DFT results

r2SCAN+rVV10//rev-vdW-DF2 gives HCHO* → CH₂* + O* on Ir(111) (remark: the same calculation in rev-vdW-DF2 missed its lab check) an activation barrier relative to the adsorbed reactant of 1.03 eV and a transition-state level on the energy profile, with the gas-phase reactant as zero of -0.30 eV.
optB88-vdW//rev-vdW-DF2 gives CH₂NCH₂* dissociation into CH₂N* and CH₂* on the Hf/N-terminated HfN(100) surface (remark: the same calculation in rev-vdW-DF2 missed its lab check; the program warned about an electronic state) an activation barrier relative to the adsorbed reactant of 0.97 eV.
RPBE//rev-vdW-DF2 predicts that CHCCHC* → CHCCC* + H* on the Al-terminated θ-CuAl₂(001) surface (remark: the surface itself rearranges) has an activation barrier relative to the adsorbed reactant of 1.15 eV.
RPBE//rev-vdW-DF2 gives the reaction RuO(tmm)* → RuO* + tmm* on Ru(10-11) (tmm: trimethylenemethane) (remark: DFT didn't follow the whole path) an activation barrier relative to the adsorbed reactant of 0.64 eV.
optB88-vdW//rev-vdW-DF2 gives Rh(CH₂CHCH₂)(CO)₂* → Rh(CH₂CHCH)(CO)₂* + H* on Rh(111) (remark: the same calculation in rev-vdW-DF2 missed its lab check) an activation barrier relative to the adsorbed reactant of 0.89 eV and a transition-state level on the energy profile, with the gas-phase reactant as zero of -2.36 eV.
rev-vdW-DF2 predicts that the reaction CH2CH* → C2H2* + H* on Ni/Si-terminated NiSi(010) (axes b < a < c) (remark: this method missed its lab check) has an activation barrier relative to the adsorbed reactant of 0.77 eV.
RPBE//rev-vdW-DF2 predicts that *CO₂ → *CO + *O on Mo(110) predosed with oxygen to 10.7 atoms nm⁻² (A = 1.12 nm²) (remark: the layer has a lower arrangement that the search missed; the reactant is unbound in this method, so this means little) has an activation barrier relative to the adsorbed reactant of 0.22 eV.
optB88-vdW//rev-vdW-DF2 gives the loss of one CH₃C(CH₂)CH₃ ligand from Ru(CH₃C(CH₂)CH₃)Cl₃* to form RuCl₃* and CH₃C(CH₂)CH₃* on aluminum-terminated RuAl(100) (remark: the same calculation in rev-vdW-DF2 missed its lab check; only an estimate, as no saddle converged) an activation barrier relative to the adsorbed reactant of 1.12 eV.